Calculated properties

r²SCAN gives the (11-20) surface of GaS (space group R3m) a surface energy of 0.8 J/m².
r2SCANh gives the thorium aluminum carbide ThAl4C4 (space group I4/m) a volume of 12 Å³ per atom.
r²SCAN gives a (001)-oriented surface of silver gold selenide AgAuSe (space group C2/m) (remark: may be polar) a surface energy of 0.3 J/m².
r²SCAN gives Co2MnS4 (space group Fd-3m) a largest atomic moment of 3.90 μB, a magnetisation of 0.00 T and a lead of parallel spins over the best other order of -66.4 meV per magnetic atom.
r2SCAN+U, scaled to measurement gives Sr2CaF6 (space group P3112) an energy of Mn²⁺'s emission from r2SCAN+U of 2.38 eV.
r2SCAN+rVV10 predicts that ZnAlSbTe (space group P2221) has an energy of formation of -0.3 eV per atom.
r²SCAN gives the strontium bismuth selenide Sr4Bi2Se (space group I-42d) a shear modulus of 17 GPa and a Young's modulus of 44 GPa.
r²SCAN gives the strontium hafnium zirconium nitride SrHf2ZrN4 (space group P2/m) an energy of formation of -1.7 eV per atom.